Simulation summary

Compound & Space group & System & Theory & Volume [Å³/atom] \\
\hline
monoclinic LiNi$_4$O$_5$ & C2/m & - & r2SCAN & 8.7 \\
rhombohedral Ca$_2$Pd$_3$Ge & R$\bar{3}$m & - & r2SCAN+rVV10 & 18.4 \\
monoclinic In$_{24}$RhAs$_7$Se$_{24}$ & Cm & - & r2SCAN+rVV10 & 28.8 \\
monoclinic IGZO (ZnInGaO$_4$) & P2/m & - & HSE06 & 11.7 \\
tetragonal In$_4$AsSe$_3$ & I4/mmm & - & r2SCAN+rVV10 & 24.0 \\
orthorhombic K$_2$AsP$_2$ & Fmmm & - & optB86b-vdW & 28.9 \\
cubic lanthanum monobismuthide (LaBi) & Fm$\bar{3}$m & - & r2SCAN & 37.0 \\
monoclinic Nb$_3$MoSe$_8$ & Pm & - & rev-vdW-DF2 & 21.3 \\
orthorhombic TlV$_2$SbO$_8$ & Pnma & - & HSE06 & 15.6 \\
rhombohedral NbV$_2$C$_2$ & R$\bar{3}$m & - & r2SCAN & 11.1 \\
monoclinic In$_{12}$RuV$_3$O$_{28}$ & Cm & - & r2SCAN & 12.0 \\
hexagonal BaSn$_3$O$_4$ & P$\bar{6}$2c & - & r2SCAN & 19.5 \\
orthorhombic Pd$_4$GeAs & Pnma & - & r2SCAN & 15.3 \\
tetragonal Ba$_{11}$Sr$_4$YO$_{16}$ & I4/mmm & - & r2SCAN0 & 19.4 \\
tetragonal Cu$_2$InGaTe$_4$ & I$\bar{4}$ & - & r2SCAN+rVV10 & 28.3 \\
Hf16Al24C32Cl & P3m1 & no spin & r2SCAN & 12.4 \\